{"compound": "LaRuFeSi₂", "space_group": "I4̄m2", "system": "Zr incorporated on the La sublattice, 1 out of 5", "method": "DFT (PBEsol)", "density of states within about 0.4 eV of the Fermi level [states/eV per atom]": 0.731}
{"compound": "MgPtP", "space_group": "Pmc21", "method": "HISS", "density of states within about 0.4 eV of the Fermi level [states/eV per atom]": 0.125}
{"compound": "Ta₈Au", "space_group": "C2/m", "method": "BEEF-vdW", "density of states within about 0.4 eV of the Fermi level [states/eV per atom]": 0.851}
{"compound": "SrAu₂Al", "space_group": "Cmcm", "method": "DFT (PBEsol)", "density of states within about 0.4 eV of the Fermi level [states/eV per atom]": 0.449}
{"compound": "TaW₃S₇Se", "space_group": "Cm", "method": "r2SCAN+D3(BJ)", "density of states within about 0.4 eV of the Fermi level [states/eV per atom]": 0.248}
{"compound": "Pu₂TaRh₉", "space_group": "P3̄m1", "method": "DFT-LDA", "density of states within about 0.4 eV of the Fermi level [states/eV per atom]": 2.579}
{"compound": "Ca2Ni4ZnP3", "space_group": "P-4m2", "system": "neutral C interstitial, 30-atom cell", "method": "r2SCAN meta-GGA", "density of states within about 0.4 eV of the Fermi level [states/eV per atom]": 0.440}
{"compound": "Pt₄Pd₃", "space_group": "Immm", "system": "neutral vacancy on the Pd sublattice (next to 2 Pd and 10 Pt), 35-atom simulation cell", "method": "r2SCAN+SOC", "density of states within about 0.4 eV of the Fermi level [states/eV per atom]": 1.425}
{"compound": "La₂RuIrP₂O₂", "space_group": "P4̄m2", "system": "neutral vacancy on the P sublattice, 32-atom simulation cell", "method": "HSEsol", "density of states within about 0.4 eV of the Fermi level [states/eV per atom]": 0.119}
{"compound": "NiGe", "space_group": "P4/nmm", "method": "DFT (PBEsol)", "density of states within about 0.4 eV of the Fermi level [states/eV per atom]": 0.339}
{"compound": "Mo₂AlSiGe₂", "space_group": "Amm2", "method": "optB88-vdW", "density of states within about 0.4 eV of the Fermi level [states/eV per atom]": 0.410}
{"compound": "zircon-type praseodymium chromate(V)", "method": "SOGGA", "density of states within about 0.4 eV of the Fermi level [states/eV per atom]": 1.292, "spin polarisation near the Fermi level [%]": 98.30, "largest spin moment on one atom [μB]": 1.765}
{"compound": "Hf₆B₃N₂", "space_group": "C2/m", "method": "HSE06 hybrid DFT", "density of states within about 0.4 eV of the Fermi level [states/eV per atom]": 0.231}
{"compound": "TaPt₂S₂Se₄", "space_group": "Cm", "system": "neutral vacancy on the S sublattice (next to 2 Pt and 1 Ta), 27-atom simulation cell", "method": "TASK", "density of states within about 0.4 eV of the Fermi level [states/eV per atom]": 0.318}
{"compound": "ordered TiTa₀.₇₅Nb₀.₂₅Te", "space_group": "I4mm", "method": "r2SCAN+D3(BJ)", "density of states within about 0.4 eV of the Fermi level [states/eV per atom]": 0.653, "energy of mixing from TiNbTe and TiTaTe in the P4/nmm structure [meV/atom]": -0.374}
{"compound": "Nb₅B₂P", "space_group": "Fmmm", "method": "DFT (PBEsol)", "density of states within about 0.4 eV of the Fermi level [states/eV per atom]": 0.297}
{"compound": "SrMgInAl₂", "space_group": "Imm2", "system": "Ba incorporated on the Sr sublattice, 1 out of 9", "method": "HSE06 hybrid DFT", "density of states within about 0.4 eV of the Fermi level [states/eV per atom]": 0.246}
{"compound": "Ti₄N₃", "space_group": "Cmmm", "system": "Mo incorporated on the Ti sublattice (5-fold site), 1 out of 16", "method": "BEEF-vdW", "density of states within about 0.4 eV of the Fermi level [states/eV per atom]": 0.514}
{"compound": "FePt₂Ni₉", "space_group": "P4/mmm", "system": "Ga incorporated on the Pt sublattice, 1 out of 8", "method": "r2SCAN meta-GGA", "density of states within about 0.4 eV of the Fermi level [states/eV per atom]": 0.865, "spin polarisation near the Fermi level [%]": -63.51, "net spin moment of the cell [μB]": 41.16, "largest spin moment on one atom [μB]": 3.197}
{"compound": "ZnSn₂", "space_group": "I4/mcm", "method": "r2SCAN meta-GGA", "density of states within about 0.4 eV of the Fermi level [states/eV per atom]": 0.394}
{"compound": "Ti8Si4CdSb11", "space_group": "Imm2", "method": "HSE06 hybrid DFT", "density of states within about 0.4 eV of the Fermi level [states/eV per atom]": 0.329}
{"compound": "FeCo2Ga", "space_group": "Fm-3m", "method": "TASK", "density of states within about 0.4 eV of the Fermi level [states/eV per atom]": 0.474, "spin polarisation near the Fermi level [%]": -28.20, "largest spin moment on one atom [μB]": 3.055}
{"compound": "Ba₂Ir₃O₉", "space_group": "I23", "method": "r2SCAN+D3(BJ)", "density of states within about 0.4 eV of the Fermi level [states/eV per atom]": 0.516}
{"compound": "TiPt₈", "space_group": "I4/mmm", "method": "MS-PBEl", "density of states within about 0.4 eV of the Fermi level [states/eV per atom]": 0.818}